Simulation summary

[r2SCAN] wolframite-type scandium niobate: C46 = -24.8 GPa
[r2SCAN] Ti5Si3O (P63/mcm): C11 = 355 GPa, C12 = 107 GPa, C13 = 81.0 GPa, C33 = 317 GPa, C44 = 126 GPa
[r2SCAN] Sc4AsPS2 (P2/m): C46 = 18.8 GPa
[r2SCAN] BaRh2(P2O7)2 (P-1, No. 2): C44 = 38.0 GPa, C55 = 33.9 GPa, C66 = 50.8 GPa, C14 = -0.7 GPa, C15 = 2.1 GPa, C16 = 9.5 GPa
[r2SCAN] WMnB (Pmma, No. 51): C11 = 539 GPa, C12 = 187 GPa, C13 = 146 GPa, C22 = 455 GPa, C23 = 167 GPa, C33 = 470 GPa
[r2SCAN] Ag6F5 (C2/m): C46 = 2.3 GPa
[r2SCAN+rVV10] LaCuMgTe3 (P21/m, No. 11): C46 = -1.2 GPa
[r2SCAN+rVV10] CsY(SeO3)Cl2 (P21/c, No. 14): C11 = 96.6 GPa, C12 = 17.3 GPa, C13 = 9.4 GPa, C22 = 88.5 GPa, C23 = 5.7 GPa, C33 = 31.2 GPa
[r2SCAN+rVV10] Na2CeCu2Te4 (C2/m, No. 12): C11 = 48.8 GPa, C12 = 24.8 GPa, C13 = 11.7 GPa, C22 = 67.7 GPa, C23 = 23.5 GPa, C33 = 45.2 GPa
[r2SCAN] LaOs4B4 (P42/n, No. 86): C16 = 22.3 GPa
[r2SCAN] Sc3AsTe2 (C2/m, No. 12): C44 = 55.5 GPa, C55 = 55.1 GPa, C66 = 44.9 GPa, C15 = -15.3 GPa, C25 = 16.2 GPa, C35 = 0.9 GPa
[r2SCAN] Ti3Ir2Au3 (P-62m): C11 = 294 GPa, C12 = 152 GPa, C13 = 121 GPa, C33 = 297 GPa, C44 = 66.4 GPa